Computed values

In the lab, K2O2 (Cmce) shows a density of 2.4 g/cm³. potassium peroxide [#64] was studied in r2SCAN+rVV10, where its volumetric mass density equals 2.48 g/cm^3 and its cohesive energy per atom equals 3.11 eV atom⁻¹.
Within r2SCAN, Ti4C3N [#139] is found to have a volumetric mass density of 5.04 g/cm^3, an energy relative to the most stable decomposition products of -3 meV atom⁻¹, a cohesive energy per atom of 7.05 eV atom⁻¹ and a density of states at the Fermi energy of 0.22 per eV per atom.
Within r2SCAN+rVV10, scandium carbodiimide [#12] is found to have a volumetric mass density of 2.48 g/cm^3, an energy relative to the most stable decomposition products of 45 meV atom⁻¹ and a cohesive energy per atom of 6.33 eV atom⁻¹.
Within r2SCAN, Mn3GaC [#221] is found to have a volumetric mass density of 6.50 g/cm^3, an energy relative to the most stable decomposition products of -8 meV atom⁻¹, a cohesive energy per atom of 4.19 eV atom⁻¹ and a density of states at the Fermi energy of 0.46 per eV per atom.